{"compound": "orthorhombic Co2Pd3Pt3", "space_group": "#69", "method": "HSE06", "V/N [Å³ per atom]": 14.6}